Calculated properties

Formula & Symmetry & Case & Functional & Calculated minimum direct energy gap [eV] & expt. \\
\hline
In₂AlP₂Sb & #119 & - & HSE06@PBE & 1.076 & - \\
TiSi₂C₃ & #119 & +1% biaxial strain in the (001) plane & GGA-PBEsol & 0.761 & - \\
wurtzite InN & P63mc & - & r2SCANh & 0.701 & band gap 0.69 eV (wurtzite, 0 K) \\
SrBi₂O₆ & #162 & - & HSE06@PBE & 2.890 & - \\
anduoite (RuAs₂) & - & -2.25% biaxial strain in the (100) plane, other dimensions held & HSE06@PBE & 1.401 & - \\
CsAu₃Se₂ & #164 & - & MS2 & 2.235 & - \\
KLiTe & #129 & -1% uniaxial strain along [001] & mBJ & 4.040 & - \\
zinc-blende GaP & #216 & - & GLLB-SC & 3.030 & smallest direct gap 2.78 eV (zincblende, 300 K) \\